Calculations on monoclinic Rb3FeO3 (C2/m) with r2SCAN+U yield a mean phonon frequency (Rb) of 88 cm-1, a mean phonon frequency (Fe) of 260 cm-1 and a mean phonon frequency (O) of 328 cm-1. Calculations on tetragonal YPt5Al2 (I4/mmm) with r²SCAN yield a mean phonon frequency (Y) of 171 cm-1, a mean phonon frequency (Pt) of 105 cm-1 and a mean phonon frequency (Al) of 304 cm-1. Calculations on V3AsTe3 (P63/m) with r²SCAN yield a mean phonon frequency of 166 cm-1, a Debye temperature of the mean phonon frequency of 319 K, a widest phonon gap of 10 cm-1, a zero point energy of 30.9 meV/atom and an isochoric specific heat at 298 K of 0.269 J/(g K). With r²SCAN, we obtain for Fe3Ga4 (C2/m) a mean phonon frequency (Fe) of 207 cm-1 and a mean phonon frequency (Ga) of 154 cm-1. With r2SCAN+U, we obtain for tetragonal Ba2ZrVO6 (I4/mmm) a mean phonon frequency (Ba) of 112 cm-1, a mean phonon frequency (Zr) of 223 cm-1, a mean phonon frequency (V) of 295 cm-1 and a mean phonon frequency (O) of 377 cm-1. With r2SCAN+rVV10, we obtain for triclinic (H3O)(HF)3F (P-1) a mean phonon frequency (O) of 479 cm-1, a mean phonon frequency (H) of 1578 cm-1 and a mean phonon frequency (F) of 248 cm-1. With r²SCAN, we obtain for cubic NbFeRuGa (F-43m) a mean phonon frequency (Nb) of 199 cm-1, a mean phonon frequency (Fe) of 217 cm-1, a mean phonon frequency (Ru) of 196 cm-1 and a mean phonon frequency (Ga) of 188 cm-1. With r²SCAN, we obtain for L10 CoNi (P4/mmm) a mean phonon frequency (Co) of 211 cm-1 and a mean phonon frequency (Ni) of 211 cm-1. Calculations on monoclinic Li2TaO3 (C2/m) with r²SCAN yield a mean phonon frequency (Li) of 323 cm-1, a mean phonon frequency (Ta) of 183 cm-1 and a mean phonon frequency (O) of 439 cm-1. Calculations on hexagonal Zr2NiP2 (P63/mmc) with r²SCAN yield a mean phonon frequency (Zr) of 164 cm-1, a mean phonon frequency (Ni) of 217 cm-1 and a mean phonon frequency (P) of 334 cm-1. With r²SCAN, we obtain for Ba2BiF8 (Imm2) a mean phonon frequency (Ba) of 99 cm-1, a mean phonon frequency (Bi) of 122 cm-1 and a mean phonon frequency (F) of 238 cm-1. Calculations on MnPd2 (Pnma) with r²SCAN yield a mean phonon frequency (Mn) of 175 cm-1 and a mean phonon frequency (Pd) of 137 cm-1. Calculations on orthorhombic Cs2PbO3 (Cmcm) with r²SCAN yield a mean phonon frequency (Cs) of 65 cm-1, a mean phonon frequency (Pb) of 125 cm-1 and a mean phonon frequency (O) of 312 cm-1. With r2SCAN+U, we obtain for beta-BaV2(P2O7)2 a mean phonon frequency (Ba) of 83 cm-1, a mean phonon frequency (V) of 306 cm-1, a mean phonon frequency (P) of 643 cm-1 and a mean phonon frequency (O) of 522 cm-1. With r²SCAN, we obtain for hexagonal CaCuAs (P63/mmc) a mean phonon frequency (Ca) of 167 cm-1, a mean phonon frequency (Cu) of 143 cm-1 and a mean phonon frequency (As) of 156 cm-1. With r2SCAN+U, we obtain for trigonal BaSrFe4O8 (P-31m) a mean phonon frequency (Ba) of 72 cm-1, a mean phonon frequency (Sr) of 137 cm-1, a mean phonon frequency (Fe) of 279 cm-1 and a mean phonon frequency (O) of 400 cm-1. Calculations on CuZn2AlTe4 (I-42m) with r2SCAN+rVV10 yield a mean phonon frequency (Cu) of 125 cm-1, a mean phonon frequency (Zn) of 140 cm-1, a mean phonon frequency (Al) of 284 cm-1 and a mean phonon frequency (Te) of 117 cm-1. With r2SCAN+rVV10, we obtain for WMoTe2Se2 (P-6m2) a mean phonon frequency (W) of 156 cm-1, a mean phonon frequency (Mo) of 215 cm-1, a mean phonon frequency (Te) of 143 cm-1 and a mean phonon frequency (Se) of 192 cm-1. Calculations on monoclinic PtSeS (C2/m) with r2SCAN+rVV10 yield a mean phonon frequency (Pt) of 151 cm-1, a mean phonon frequency (Se) of 177 cm-1 and a mean phonon frequency (S) of 297 cm-1. With r²SCAN, we obtain for cubic Ru2ZrSn (Fm-3m) a mean phonon frequency (Ru) of 177 cm-1, a mean phonon frequency (Zr) of 193 cm-1 and a mean phonon frequency (Sn) of 159 cm-1. Calculations on hexagonal BaAgBi (P63/mmc) with r2SCAN+rVV10 yield a mean phonon frequency (Ba) of 77 cm-1, a mean phonon frequency (Ag) of 85 cm-1 and a mean phonon frequency (Bi) of 75 cm-1. With r²SCAN, we obtain for D019 Ti3Al a mean phonon frequency (Ti) of 213 cm-1 and a mean phonon frequency (Al) of 285 cm-1. Calculations on monoclinic Hg2CdTe3 (Cc) with r2SCAN+rVV10 yield a mean phonon frequency of 89 cm-1, a Debye temperature of the mean phonon frequency of 171 K, a widest phonon gap of 13 cm-1, a zero point energy of 16.6 meV/atom and an isochoric specific heat at 298 K of 0.164 J/(g K). Calculations on Sr3(BO3)P (P63/mmc) with r²SCAN yield a mean phonon frequency (Sr) of 128 cm-1, a mean phonon frequency (B) of 897 cm-1, a mean phonon frequency (P) of 184 cm-1 and a mean phonon frequency (O) of 460 cm-1.